r²SCAN+rVV10 + harmonic transition-state theory on rescaled rev-vdW-DF2 geometries and vibrations run on H diffusing outward at the Al-terminated γ-phase TiAl(110) surface, indices of the four-atom cell, the most weakly bound atom of an adsorbed layer of 10.2 H atoms/nm² (7 per cell), with the others left on the surface, from its most stable site up to 2.15 Å deep to that on the surface, no tunneling (remark: not checked against measurements; the slab may have a lower magnetic state; rough, as the saddle is mainly a motion of other atoms) finished: rate constant at 200 °C expressed as log₁₀(k/s⁻¹) = 4.0, rate constant at 300 °C expressed as log₁₀(k/s⁻¹) = 5.5, rate constant at 400 °C expressed as log₁₀(k/s⁻¹) = 6.6
RPBE + harmonic transition-state theory on rescaled rev-vdW-DF2 geometries and vibrations run on diffusion of subsurface S toward the Si/Ti-terminated Ti5Si3(0001) surface, 2.1 S atoms/nm², from the lowest-energy site at a depth of 2.15–4.3 Å to the lowest-energy site within 2.15 Å below the surface (remark: not checked against measurements) finished: rate constant at 200 °C expressed as log₁₀(k/s⁻¹) = -25.2, rate constant at 300 °C expressed as log₁₀(k/s⁻¹) = -18.5, rate constant at 400 °C expressed as log₁₀(k/s⁻¹) = -13.9
transition-state theory on r²SCAN+rVV10 run on carbon-doped oxide (SiCOH) with one CH3 for every three Si (amorphous Si30C10O55H30 model), reaction Si-O + CH3OH → Si-OCH3 + H-O of one molecule with one Si-O bond, one scissile bond of 1.62 Å selected for a low-lying transition state, with 4 O around the target Si and 2 Si around the leaving O, whose other bond is at 122° to it (remark: not checked against measurements; the glass is a bond-switching model; may be several orders of magnitude too high; a higher saddle may lie on the way; no tunnelling or back reaction) finished: lg k at 25 °C (rate constant k in s⁻¹, reactant molecule already beside the bond) = -4.4, log₁₀ k_eff (effective rate per bond in s⁻¹, equilibrium with 1 bar gas, 25 °C) = -4.4
rev-vdW-DF2 + harmonic transition-state theory run on N out-diffusion at the Nb(110) surface, 1.6 N atoms/nm², from the lowest-energy site at a depth of 2.15–4.3 Å to the lowest-energy site within 2.15 Å below the surface (remark: this method missed its lab check) finished: rate constant at 200 °C expressed as log₁₀(k/s⁻¹) = -6.9, rate constant at 300 °C expressed as log₁₀(k/s⁻¹) = -3.4, rate constant at 400 °C expressed as log₁₀(k/s⁻¹) = -0.9
r²SCAN+rVV10 + harmonic transition-state theory on rescaled rev-vdW-DF2 geometries and vibrations run on inward diffusion of O at the Si-terminated MnP-type RhSi(011) surface, axes b < a < c, the most weakly bound atom of an adsorbed layer of 5.1 O atoms/nm² (4 per cell), with the others left on the surface, from its most stable site on the surface to that up to 2.15 Å deep (remark: not checked against measurements; metastable, as a structure with a displaced host atom lies lower; the saddle leads to a state with a displaced host atom) finished: rate constant at 200 °C expressed as log₁₀(k/s⁻¹) = -8.5, rate constant at 300 °C expressed as log₁₀(k/s⁻¹) = -4.7, rate constant at 400 °C expressed as log₁₀(k/s⁻¹) = -2.1
RPBE + harmonic transition-state theory on rescaled rev-vdW-DF2 geometries and vibrations run on outward B diffusion at Al3Ti(110) (Al-terminated), 1.4 B atoms/nm², from the lowest-energy site at a depth of 2.15–5 Å to the lowest-energy site within 2.15 Å below the surface (remark: not checked against measurements) finished: rate constant at 200 °C expressed as log₁₀(k/s⁻¹) = 1.5, rate constant at 300 °C expressed as log₁₀(k/s⁻¹) = 3.5, rate constant at 400 °C expressed as log₁₀(k/s⁻¹) = 4.9
transition-state theory on r²SCAN+rVV10 run on OSG (SiCOH) with one methyl group per Si atom (modeled as Si22C22O33H66), reaction Si-O + CH3OH → Si-OCH3 + H-O of one molecule with one Si-O bond, attack on Si bonded to 3 O and 1 C, cleaving one 1.64 Å bond to O that bridges 2 Si at 127°, site chosen for low TS energy (remark: not checked against measurements; the glass is a bond-switching model; may be several orders of magnitude too high; no tunnelling or back reaction) finished: lg k at 25 °C (rate constant k in s⁻¹, reactant molecule already beside the bond) = -13.8, log₁₀ k_eff (effective rate per bond in s⁻¹, equilibrium with 1 bar gas, 25 °C) = -13.8
transition-state theory on r²SCAN+rVV10 run on amorphous Si2N2O, reaction Si-N + CH3OH → Si-OCH3 + H-N of one molecule with one Si-N bond, at one 1.74 Å bond picked for a low product, with the attacked Si bonded to 1 O and 3 N, and the leaving N to 3 Si at angles of 115° and 121° to the bond (remark: not checked against measurements; a learned potential made the glass; other bonds change too; may be several orders of magnitude too high; includes the molecule's move from another atom, where it may react more easily; the attacked bond doesn't fully break; no tunnelling or back reaction) finished: lg k at 25 °C (rate constant k in s⁻¹, reactant molecule already beside the bond) = -13.3
transition-state theory on r²SCAN+rVV10 run on amorphous MgSiO3, reaction Mg-O + NH3 → Mg-NH2 + H-O of one molecule with one Mg-O bond, at one 1.91 Å bond picked for a low transition state, with the attacked Mg bonded to 5 O, and the leaving O to 1 Si and 2 Mg at angles of 88° and 170° to the bond (remark: not checked against measurements; a learned potential made the glass; other bonds change too; the search is unsure in glasses with a metal; includes the molecule's move from another atom, where it may react more easily; the attacked bond doesn't fully break; no tunnelling or back reaction) finished: lg k at 400 °C (rate constant k in s⁻¹, reactant molecule already beside the bond) = 4.4, lg k at 900 °C (rate constant k in s⁻¹, reactant molecule already beside the bond) = 8.1
transition-state theory on r²SCAN+rVV10 run on amorphous In2O3, reaction In-O + H2 → In-H + H-O of one molecule with one In-O bond, at one 2.11 Å bond picked as typical, with the attacked In bonded to 5 O, and the leaving O to 4 In at angles of 99°, 117° and 126° to the bond (remark: not checked against measurements; a learned potential made the glass; other bonds change too; the search is unsure in glasses with a metal; reducing the cations instead may be far more favourable; no tunnelling or back reaction) finished: lg k at 400 °C (rate constant k in s⁻¹, reactant molecule already beside the bond) = 11.2, log₁₀ k_eff (effective rate per bond in s⁻¹, equilibrium with 1 bar gas, 400 °C) = -6.5, lg k at 900 °C (rate constant k in s⁻¹, reactant molecule already beside the bond) = 12.1, log₁₀ k_eff (effective rate per bond in s⁻¹, equilibrium with 1 bar gas, 900 °C) = -0.9
rev-vdW-DF2 + harmonic transition-state theory run on Cl penetration into CoSi(100) (Co/Si termination), 1.3 Cl/nm², surface → subsurface (2.15–4.3 Å), most stable sites (remark: not checked against measurements; a lower route may have been missed; the saddle leads to a state with a displaced host atom) finished: rate constant at 200 °C expressed as log₁₀(k/s⁻¹) = -89.8, rate constant at 300 °C expressed as log₁₀(k/s⁻¹) = -72.1, rate constant at 400 °C expressed as log₁₀(k/s⁻¹) = -59.6
transition-state theory on r²SCAN+rVV10 run on glassy WO3, reaction W-O + H2 → W-H + H-O of one molecule with one W-O bond, one typical bond, r = 1.83 Å, θ(W–O–W) = 112°, nearest neighbors of attacked W: 6 O, of leaving O: 2 W (remark: not checked against measurements; a learned potential made the glass; its cells are open ones, with large voids; the search is unsure in glasses with a metal; reducing the cations instead may be far more favourable; the attacked bond doesn't fully break; no tunnelling or back reaction) finished: lg k at 400 °C (rate constant k in s⁻¹, reactant molecule already beside the bond) = -3.8, log₁₀ k_eff (effective rate per bond in s⁻¹, equilibrium with 1 bar gas, 400 °C) = -6.3, lg k at 900 °C (rate constant k in s⁻¹, reactant molecule already beside the bond) = 1.6, log₁₀ k_eff (effective rate per bond in s⁻¹, equilibrium with 1 bar gas, 900 °C) = -0.9
r²SCAN+rVV10 + harmonic transition-state theory on rescaled rev-vdW-DF2 geometries and vibrations run on N out-diffusion at the Mo(111) surface, N overlayer of areal density 9.7 nm⁻² (5 atoms per cell), most weakly held atom rising from its optimal site 2.15 to 4.3 Å beneath the surface to its optimal site no more than 2.15 Å beneath it, remainder left adsorbed (remark: not checked against measurements; the layer reconstructs the surface, and other reconstructions may be lower; a whole plane shifted sideways, so it may depend on the slab's size; the saddle leads to a state with another adatom moved) finished: rate constant at 200 °C expressed as log₁₀(k/s⁻¹) = 2.3, rate constant at 300 °C expressed as log₁₀(k/s⁻¹) = 4.2, rate constant at 400 °C expressed as log₁₀(k/s⁻¹) = 5.5
transition-state theory on r²SCAN+rVV10 run on amorphous ZnSnO3, reaction Sn-O + HF → Sn-F + H-O of one molecule with one Sn-O bond, at one 2.05 Å bond picked for a low transition state, with the attacked Sn bonded to 6 O, and the leaving O to 3 Sn at angles of 109° and 144° to the bond (remark: not checked against measurements; a learned potential made the glass; may be several orders of magnitude too high; the search is unsure in glasses with a metal; rough, as the saddle's unstable mode wasn't resolved; the attacked bond doesn't fully break; no tunnelling or back reaction) finished: lg k at 25 °C (rate constant k in s⁻¹, reactant molecule already beside the bond) = 9.1
transition-state theory on r²SCAN+rVV10 run on glassy As2Se3, reaction As-Se + NH3 → As-NH2 + H-Se of one molecule with one As-Se bond, one typical bond, r = 2.5 Å, θ(As–Se–As) = 88°, nearest neighbors of attacked As: 3 Se, of leaving Se: 2 As (remark: not checked against measurements; a learned potential made the glass; may be several orders of magnitude too high; the attacked bond doesn't fully break; no tunnelling or back reaction) finished: lg k at 25 °C (rate constant k in s⁻¹, reactant molecule already beside the bond) = -6.1, log₁₀ k_eff (effective rate per bond in s⁻¹, equilibrium with 1 bar gas, 25 °C) = -14.8
transition-state theory on r²SCAN+rVV10 run on phosphosilicate glass with one P to eight Si (modelled as Si32P4O74), reaction Si-O + H2S → Si-SH + H-O of one molecule with one Si-O bond, at one 1.62 Å bond picked as typical, with the attacked Si bonded to 4 O, and the leaving O to 2 Si at an angle of 148° to the bond (remark: not checked against measurements; the glass is a bond-switching model; may be several orders of magnitude too high; no tunnelling or back reaction) finished: lg k at 25 °C (rate constant k in s⁻¹, reactant molecule already beside the bond) = -11.3, log₁₀ k_eff (effective rate per bond in s⁻¹, equilibrium with 1 bar gas, 25 °C) = -33.9
rev-vdW-DF2 + harmonic transition-state theory run on inward diffusion of S at the ferromagnetic Co(0001) surface, 2.1 S atoms/nm², from its most stable site on the surface to that 2.15 to 4.3 Å deep (remark: not checked against measurements; the saddle leads to a state with a displaced host atom) finished: rate constant at 200 °C expressed as log₁₀(k/s⁻¹) = -38.1, rate constant at 300 °C expressed as log₁₀(k/s⁻¹) = -29.2, rate constant at 400 °C expressed as log₁₀(k/s⁻¹) = -23.0
transition-state theory on r²SCAN+rVV10 run on glassy Y2Si2O7, reaction Si-O + HF → Si-F + H-O of one molecule with one Si-O bond, one typical bond, r = 1.64 Å, θ(Si–O–Si) = 134°, nearest neighbors of attacked Si: 4 O, of leaving O: 2 Si (remark: not checked against measurements; a learned potential made the glass; other bonds change too; may be several orders of magnitude too high; the search is unsure in glasses with a metal; includes the molecule's move from another atom, where it may react more easily; rough, as the saddle's unstable mode wasn't resolved; leaves out any barrier to the bond's final parting; no tunnelling or back reaction) finished: lg k at 25 °C (rate constant k in s⁻¹, reactant molecule already beside the bond) = 10.3
transition-state theory on r²SCAN+rVV10 run on glassy GeSe2, reaction Se-Se + H2 → Se-H + H-Se of one molecule with one Se-Se bond, at one 2.31 Å bond picked for a low transition state and for a low product, with the attacked Se bonded to 1 Se and 1 Ge, and the leaving Se to 1 Se and 1 Ge at an angle of 100° to the bond (remark: not checked against measurements; a learned potential made the glass; other bonds change too; may be several orders of magnitude too high; the highest of 2 saddles; a higher saddle may lie on the way; no tunnelling or back reaction) finished: lg k at 25 °C (rate constant k in s⁻¹, reactant molecule already beside the bond) = -6.0, log₁₀ k_eff (effective rate per bond in s⁻¹, equilibrium with 1 bar gas, 25 °C) = -8.4
BEEF-vdW + harmonic transition-state theory on rescaled rev-vdW-DF2 geometries and vibrations run on boron in-diffusion at Rh(100), 1.7 B nm⁻², initial state: lowest-energy site ≤ 2.15 Å deep, final state: lowest-energy site 2.15–4.3 Å deep (remark: not checked against measurements) finished: rate constant at 200 °C expressed as log₁₀(k/s⁻¹) = -6.5, rate constant at 300 °C expressed as log₁₀(k/s⁻¹) = -3.1, rate constant at 400 °C expressed as log₁₀(k/s⁻¹) = -0.6
rev-vdW-DF2 + harmonic transition-state theory run on oxygen in-diffusion at Pd(111), most weakly bound O adatom at a coverage of 5.0 atoms/nm² (3 per cell), the rest remaining adsorbed, from its most stable surface site to its most stable subsurface site within 2.15 Å of the surface (remark: not checked against measurements) finished: rate constant at 200 °C expressed as log₁₀(k/s⁻¹) = -0.2, rate constant at 300 °C expressed as log₁₀(k/s⁻¹) = 2.0, rate constant at 400 °C expressed as log₁₀(k/s⁻¹) = 3.6
RPBE + harmonic transition-state theory on rescaled rev-vdW-DF2 geometries and vibrations run on inward diffusion of N at the Al-terminated NiAl(100) surface, the most weakly bound atom of an adsorbed layer of 10.6 N atoms/nm² (7 per cell), with the others left on the surface, from its most stable site on the surface to that up to 2.15 Å deep (remark: not checked against measurements) finished: rate constant at 200 °C expressed as log₁₀(k/s⁻¹) = -48.7, rate constant at 300 °C expressed as log₁₀(k/s⁻¹) = -37.9, rate constant at 400 °C expressed as log₁₀(k/s⁻¹) = -30.3
transition-state theory on r²SCAN+rVV10 run on glassy Ta2O5, reaction Ta-O + HCl → Ta-Cl + H-O of one molecule with one Ta-O bond, one scissile bond of 1.89 Å selected for a low-lying transition state, with 5 O around the target Ta and 2 Ta around the leaving O, whose other bond is at 160° to it (remark: not checked against measurements; a learned potential made the glass; may be several orders of magnitude too high; the search is unsure in glasses with a metal; rough, as the saddle's unstable mode wasn't resolved; the attacked bond doesn't fully break; a higher saddle may lie on the way; no tunnelling or back reaction) finished: lg k at 25 °C (rate constant k in s⁻¹, reactant molecule already beside the bond) = 9.3, log₁₀ k_eff (effective rate per bond in s⁻¹, equilibrium with 1 bar gas, 25 °C) = 0.1
transition-state theory on r²SCAN+rVV10 run on SiOCN (amorphous, 11 at% H, model formula Si40O40N18C10H14), reaction Si-O + HCl → Si-Cl + H-O of one molecule with one Si-O bond, one bond selected for low TS and product energies, r = 1.63 Å, CN(attacked Si) = 4 O, CN(leaving O) = 2 Si, angle at the leaving atom 144° (remark: not checked against measurements; the glass is a bond-switching model; may be several orders of magnitude too high; no tunnelling or back reaction) finished: lg k at 25 °C (rate constant k in s⁻¹, reactant molecule already beside the bond) = -3.8, log₁₀ k_eff (effective rate per bond in s⁻¹, equilibrium with 1 bar gas, 25 °C) = -3.8
RPBE + harmonic transition-state theory on rescaled rev-vdW-DF2 geometries and vibrations run on inward diffusion of F at the Ru/Si-terminated CsCl-type RuSi(110) surface, 1.4 F nm⁻², initial state: lowest-energy site ≤ 2.15 Å deep, final state: lowest-energy site 2.15–4.3 Å deep (remark: not checked against measurements; the shallow and deep sites lie at nearly one depth; a host atom moved far off its site; metastable, as a structure with a displaced host atom lies lower; rough, as the saddle is mainly a motion of other atoms) finished: rate constant at 200 °C expressed as log₁₀(k/s⁻¹) = 12.3, rate constant at 300 °C expressed as log₁₀(k/s⁻¹) = 12.4, rate constant at 400 °C expressed as log₁₀(k/s⁻¹) = 12.4
transition-state theory on r²SCAN+rVV10 run on amorphous TiSi2O6, reaction Si-O + H2O → Si-OH + H-O of one molecule with one Si-O bond, at one 1.61 Å bond picked as typical, with the attacked Si bonded to 4 O, and the leaving O to 2 Si at an angle of 134° to the bond (remark: not checked against measurements; a learned potential made the glass; other bonds change too; may be several orders of magnitude too high; the search is unsure in glasses with a metal; includes the molecule's move from another atom, where it may react more easily; rough, as the saddle's unstable mode wasn't resolved; the attacked bond doesn't fully break; no tunnelling or back reaction) finished: lg k at 25 °C (rate constant k in s⁻¹, reactant molecule already beside the bond) = -22.9
BEEF-vdW + harmonic transition-state theory on rescaled rev-vdW-DF2 geometries and vibrations run on fluorine in-diffusion at Cu(100), the most weakly bound atom of an adsorbed layer of 5.1 F atoms/nm² (3 per cell), with the others left on the surface, from its most stable site on the surface to that 2.15 to 4.3 Å deep (remark: not checked against measurements; a lower route may have been missed; the saddle leads to a state with another adatom moved) finished: rate constant at 200 °C expressed as log₁₀(k/s⁻¹) = -18.0, rate constant at 300 °C expressed as log₁₀(k/s⁻¹) = -12.7, rate constant at 400 °C expressed as log₁₀(k/s⁻¹) = -9.0
transition-state theory on r²SCAN+rVV10 run on borosilicate glass with four B to 15 Si (modelled as Si30B8O72), reaction B-O + H2 → B-H + H-O of one molecule with one B-O bond, at one 1.37 Å bond picked as typical, with the attacked B bonded to 3 O, and the leaving O to 1 B and 1 Si at an angle of 118° to the bond (remark: not checked against measurements; the glass is a bond-switching model; may be several orders of magnitude too high; the attacked bond doesn't fully break; no tunnelling or back reaction) finished: lg k at 25 °C (rate constant k in s⁻¹, reactant molecule already beside the bond) = -13.8, log₁₀ k_eff (effective rate per bond in s⁻¹, equilibrium with 1 bar gas, 25 °C) = -30.1
transition-state theory on r²SCAN+rVV10 run on glassy Nb2O5, reaction Nb-O + NH3 → Nb-NH2 + H-O of one molecule with one Nb-O bond, for one 1.86 Å Nb–O bond selected for low product energy, attacked Nb coordinated by 5 O, leaving O by 2 Nb, Nb–O–Nb angle 110° (remark: not checked against measurements; a learned potential made the glass; other bonds change too; may be several orders of magnitude too high; the search is unsure in glasses with a metal; the attacked bond doesn't fully break; no tunnelling or back reaction) finished: lg k at 25 °C (rate constant k in s⁻¹, reactant molecule already beside the bond) = -4.1
transition-state theory on r²SCAN+rVV10 run on amorphous CaMgSi2O6, reaction Ca-O + H2 → Ca-H + H-O of one molecule with one Ca-O bond, at one 2.45 Å bond picked for a low product, with the attacked Ca bonded to 5 O, and the leaving O to 1 Si, 1 Mg and 1 Ca at angles of 98° and 137° to the bond (remark: not checked against measurements; a learned potential made the glass; other bonds change too; the search is unsure in glasses with a metal; includes the molecule's move from another atom, where it may react more easily; no tunnelling or back reaction) finished: lg k at 400 °C (rate constant k in s⁻¹, reactant molecule already beside the bond) = 4.9, lg k at 900 °C (rate constant k in s⁻¹, reactant molecule already beside the bond) = 7.9
BEEF-vdW + harmonic transition-state theory on rescaled rev-vdW-DF2 geometries and vibrations run on F out-diffusion at the W(100) surface, 1.2 F atoms/nm², from the lowest-energy site at a depth of 2.15–4.3 Å to the lowest-energy site within 2.15 Å below the surface (remark: not checked against measurements) finished: rate constant at 200 °C expressed as log₁₀(k/s⁻¹) = 12.5, rate constant at 300 °C expressed as log₁₀(k/s⁻¹) = 12.6, rate constant at 400 °C expressed as log₁₀(k/s⁻¹) = 12.7
transition-state theory on r²SCAN+rVV10 run on amorphous SiBCN with 8% H (modelled as Si28B24N54C8H10), reaction Si-N + HBr → Si-Br + H-N of one molecule with one Si-N bond, at one 1.67 Å bond picked as typical, with the attacked Si bonded to 3 N and 1 C, and the leaving N to 3 Si at angles of 124° and 140° to the bond (remark: not checked against measurements; the glass is a bond-switching model; other bonds change too; this glass's gap and easiest reactions may be those of defects; may be several orders of magnitude too high; the attacked bond doesn't fully break; no tunnelling or back reaction) finished: lg k at 25 °C (rate constant k in s⁻¹, reactant molecule already beside the bond) = 10.9, log₁₀ k_eff (effective rate per bond in s⁻¹, equilibrium with 1 bar gas, 25 °C) = -111.1